Within HISS, SnSi4Ge2C3 (Cm) is found to have an energy of mixing from SnSi4Ge5 and SnSi4C5 in the Imm2 structure of 344.6 meV/atom.